Calculated properties

| Crystal | Space group | Case | Functional | Remark | Defect formation energy [eV] |
|---|---|---|---|---|---|
| ZnCr2O4 | Fd-3m | neutral Cr vacancy, 28-atom cell, from the pure elements | PBEsol | not the ground state | 3.2 |
| ScGaN₂ | R3̄m | neutral Ga antisite on the Sc site (Ga_Sc), 28-atom cell, chemical potentials of the pure elements | MS2 | doubtful: it includes the strain energy of another functional's geometry | 3.8 |
| Mg₂CdZnO₄ | P4/mmm | neutral interstitial F (Fᵢ), 32-atom cell, chemical potentials of the pure elements | PBE+D3 | doubtful: it includes the strain energy of another functional's geometry | 0.2 |
| CdZn₆O₇ | C2/m | neutral missing O atom (v_O) (site 2 of 4), 42-atom cell, chemical potentials of the pure elements | vdW-DF-cx | doubtful: it includes the strain energy of another functional's geometry | 4.1 |
| MoSi3C4 | P3m1 | neutral Si-on-Mo antisite, 32-atom cell, from the pure elements | PBE | doubtful: it includes the strain energy of another functional's geometry | -0.4 |
| InGa₃Se₂S₂ | P3m1 | neutral missing Se atom (v_Se) (site 1 of 2), 32-atom cell, chemical potentials of the pure elements | PET-OMat-S+D3(BJ) (machine-learned potential) | - | 2.8 |
| SrTiSi₂ | Pmc2₁ | neutral missing Si atom (v_Si) (4-fold site), 32-atom cell, chemical potentials of the pure elements | PBEsol | - | 1.2 |
| cubic BaZrO3 | Pm-3m | neutral Zr vacancy, 40-atom cell, from the pure elements | PBE | - | 15.6 |